DFT results

crystal & space group & case & theory & remark & result \\
\hline
TiRhAgSn & F-43m & - & DFT-PBEsol & - & computed band gap 0.00 eV \\
potassium hafnium oxide (K$_2$Hf$_2$O$_5$) & C2/m & - & PBEsol+U & - & computed smallest direct gap 3.649 eV \\
Pb$_4$GeTe$_5$ & I4 & - & DFT-r2SCAN & doubtful & hole mass (harmonic mean over directions) 0.191 m_e \\
calcium silver germanide (Ca$_4$Ag$_3$Ge) & R$\bar{3}$m & - & vdW-DF & - & density of states within about 0.2 eV of the Fermi level 0.434 states/eV per atom \\
CsPbCO$_3$H & P$\bar{6}$m2 & P = 4.5 GPa & DFT-r2SCAN & - & computed band gap 1.23 eV \\
copper cadmium gallium sulfide (CuCd$_2$GaS$_4$) & I$\bar{4}$2m & under uniaxial strain of -0.5% in the [001] direction & MACE-MPA-0 (machine-learned potential) & - & energy relative to the unstrained cell 0.075 meV/atom; uniaxial stress, positive in tension -0.215 GPa \\
intermetallic Ta$_2$Ru$_4$CoNi & P4/mmm & under uniaxial strain of -2% in the [001] direction & DFT-r2SCAN & - & volume 13.7 Å³/atom \\
TiSHCl & R3m & -1.6% biaxial strain in the (0001) plane & r2SCAN+D3(BJ) & - & hole mass (harmonic mean over directions) 0.999 m_e; energy relative to the unstrained cell 6.007 meV/atom; mean in-plane stress, positive in tension -4.262 GPa \\
ZrRb$_2$I$_3$Br$_3$ & R$\bar{3}$m & - & DFT-HSE06 & - & lattice constant a 8.134 Å; lattice constant c 39.12 Å; density 3.923 g/cm³; mean distance to the nearest neighbour 2.991 Å; shortest distance from Rb to its first shell of neighbours 3.788 Å; longest distance from Rb to its first shell of neighbours 4.918 Å \\
intermetallic AlGaSnBi$_2$ & P4$_2$/mmc & - & AM05 & doubtful & energy relative to the P4/nmm order -7.353 meV/atom \\
intermetallic Lu$_8$Fe$_2$InGa$_5$ & I4/mmm & - & DFT-PBEsol & - & bulk modulus 84 GPa \\
MnPt2Sb & I4/mmm & - & DFT (LDA) & - & density of states within about 0.2 eV of the Fermi level 0.545 states/eV per atom; mean Fermi velocity 4.791 10⁵ m/s; spin polarisation near the Fermi level -23.17 %; largest spin moment on one atom 3.349 μB; magnetocrystalline anisotropy (positive for an easy axis) -0.235 meV/atom; magnetocrystalline anisotropy per volume (positive for an easy axis) -2.417 MJ/m³ \\
Ga$_{2}$Pt$_{4}$TaSc & P$\bar{6}$m2 & on the lattice of ScTaNi4Ga2 & HISS & - & computed band gap 0.00 eV \\
Li$_2$Ba$_2$AsBi & P$\bar{6}$m2 & constrained to the Li$_2$Ba$_2$SbBi lattice & DFT-r2SCAN & - & computed smallest direct gap 1.100 eV \\
CaRh5 & P6/mmm & - & DFT (LDA) & doubtful: it includes the strain energy of another functional's geometry & energy of formation -0.02 eV/atom \\
BaIn2O4 & P21/m & +1.6% biaxial strain in the (100) plane, other dimensions held & SevenNet-0 (machine-learned potential) & - & energy relative to the unstrained cell 5.512 meV/atom; mean in-plane stress, positive in tension 3.223 GPa \\
Cd5SSeTe3 & R3m & on the lattice of Hg5SSeTe3 & DFT-HSE06 & - & computed band gap 0.97 eV \\
CsCdCoH6 & P312 & at 9 GPa & DFT-HSE06 & - & computed band gap 3.33 eV \\
PtNiZr$_4$Ge$_2$Si$_2$ & Cm & - & BEEF-vdW & - & computed band gap 0.00 eV \\
GeSi$_7$ & I$\bar{4}$2m & - & DFT-PBEsol & - & lowest optical phonon at the zone centre (negative if imaginary) 120.0 cm⁻¹ \\
magnesium chromium sulfide (MgCr$_5$S$_8$) & F$\bar{4}$3m & - & r2SCAN-L & - & energy of formation -1.02 eV/atom \\
B$_5$SbAs$_4$ & R3m & - & DFT-HSE06 & doubtful: it includes the strain energy of another functional's geometry & energy of formation 0.01 eV/atom \\
NiPd5Cd2 & I4/mmm & - & DFT (LDA) & - & net moment 0.10 μB/atom \\
magnesium lanthanum scandium oxide (MgLaScO$_4$) & Aem2 & constrained to the MgLaLuO$_4$ lattice & SCAN & - & computed smallest direct gap 3.868 eV \\